DFT results

* AlAgF6 in #148, under uniaxial strain of -3% in the [0001] direction: AM05 (remark: doubtful: the average over energy may be far from the value at the Fermi level itself, and can even change the other way) density of states within about 0.2 eV of the Fermi energy 1.335 states/eV per atom
* NiAs-type NbS in P63/mmc, at 5 GPa: LDA (VWN) density of states within about 0.2 eV of the Fermi energy 0.666 states/eV per atom, mean carrier speed at the Fermi energy 5.174 10⁵ m/s